DFT results

According to PET-OMAD-S (machine-learned potential), a neutral tellurium vacancy (V(Te)) (site 3 of 3) in Sn4Ge2Se3Te3 (P3m1, #156) (36-atom cell, from the pure elements) has an E_form of 1.72 eV.

According to DFT-PBE, a neutral tin antisite on the copper site (Sn(Cu)) in CuAlSnO4 (Imma, #74) (28-atom cell, from the pure elements) has an E_form of 1.28 eV.

At the rev-vdW-DF2 level, a neutral S-on-Mo antisite (site 4 of 4) in Mo4SSeTe6 (P3m1) (36-atom cell, from the pure elements) shows an E_form of 4.08 eV.

At the PET-OMAD-S (machine-learned potential) level, a neutral aluminum vacancy (V(Al)) (site 2 of 3) in TiTaAl6 (Cmmm, #65) (32-atom cell, from the pure elements) shows an E_form of 2.29 eV.

According to DFT (r2SCAN), a neutral Al-on-Ga antisite in GaAl2N3 (P3m1) (under +2% of biaxial strain in the (0001) plane ({111} on the underlying cubic axes), 24-atom cell, from the pure elements) (remark: doubtful: it includes the strain energy of another functional's geometry) has an E_form of -1.89 eV.

At the DFT-PBE level, a neutral sodium self-interstitial (Na(i)) in Na2FBr (R-3m, #166) (52-atom cell, from the pure elements) (remark: doubtful: it includes the strain energy of another functional's geometry) shows an E_form of 2.46 eV.

According to DFT-PBE, a neutral Sn interstitial in SnPtS3Se (Ima2) (24-atom cell, from the pure elements) (remark: doubtful: it includes the strain energy of another functional's geometry) has an E_form of 0.58 eV.

At the DFT-PBEsol level, a neutral copper interstitial defect (Cu(i)) in SnGe (P3m1, #156) (24-atom cell, Ge-rich) shows an E_form of 1.25 eV.

According to DFT-PBEsol, a neutral hydrogen interstitial defect (H(i)) in blue gold (AuIn2) (24-atom cell, In-rich) has an E_form of 0.89 eV.

At the BLYP level, a neutral Y interstitial in Y2ScInN4 (I4/mmm) (32-atom cell, from the pure elements) (remark: doubtful: it includes the strain energy of another functional's geometry) shows an E_form of 8.02 eV.

According to LAK, a neutral Sn vacancy in Ba2ZrSnO6 (Fm-3m) (40-atom cell, from the pure elements) (remark: doubtful: it includes the strain energy of another functional's geometry) has an E_form of 12.09 eV.

At the SevenNet-0 (machine-learned potential) level, a neutral zinc vacancy (V(Zn)) (site 1 of 3) in Zn3CdSn2O8 (Pm, #6) (28-atom cell, from the pure elements) shows an E_form of 4.05 eV.

At the PET-OMat-S (machine-learned potential) level, a neutral scandium antisite on the gallium site (Sc(Ga)) in Sc3GaC (Pm-3m, #221) (35-atom cell, from the pure elements) shows an E_form of 3.27 eV.

At the DFT-PBE level, a neutral arsenic vacancy (V(As)) in In2AlP2As (P3m1, #156) (24-atom cell, from the pure elements) (remark: doubtful) shows an E_form of 2.00 eV.

At the DFT (r2SCAN) level, a neutral selenium vacancy (V(Se)) in NaLaOSe (R3m, #160) (28-atom cell, from the pure elements) shows an E_form of 4.21 eV.

According to PET-OMat-S (machine-learned potential), a neutral Te vacancy in defect chalcopyrite CdGa2Te4 (I-4) (35-atom cell, from the pure elements) has an E_form of 1.97 eV.

At the DFT-PBEsol level, a neutral cobalt antisite on the tin site (Co(Sn)) (6-fold site) in shandite Co3Sn2S2 (28-atom cell, from the pure elements) shows an E_form of 2.67 eV.

At the DFT (LDA) level, a neutral Ga vacancy in CuGaS2 (R-3m) (28-atom cell, from the pure elements) (remark: doubtful: it includes the strain energy of another functional's geometry) shows an E_form of 1.58 eV.

At the DFT (LDA) level, a neutral oxygen vacancy (V(O)) (site 6 of 8) in LiGaMo2O8 (P-1, #2) (24-atom cell, from the pure elements) (remark: doubtful: it includes the strain energy of another functional's geometry) shows an E_form of 5.38 eV.

According to PET-MAD-S 1.6 (machine-learned potential), a neutral germanium vacancy (V(Ge)) (site 1 of 8) in SiGe (Pm, #6) (32-atom cell, Si-rich) has an E_form of 3.23 eV.

At the DFT-PBEsol level, a neutral Al vacancy in AlTaO4 (C2/m) (36-atom cell, from the pure elements) shows an E_form of 13.19 eV.

According to MACE-MPA-0 (machine-learned potential), a neutral antimony vacancy (V(Sb)) in Pa3Sb4 (I-43d, #220) (28-atom cell, Sb-rich) has an E_form of 2.67 eV.

At the r²SCAN+SOC level, a neutral lead vacancy (V(Pb)) (next to 4 C) in Pb4C3Ge (P-4m2, #115) (32-atom cell, from the pure elements) (remark: doubtful: it includes the strain energy of another functional's geometry) shows an E_form of 3.92 eV.

At the PET-OMat-S (machine-learned potential) level, a neutral molybdenum vacancy (V(Mo)) in HfMoN2 (P-6m2, #187) (32-atom cell, from the pure elements) shows an E_form of -0.22 eV.